Computed values

D022 MoNi3(100), 3.5 Å slab
functional: HISS
work function: 4.91 eV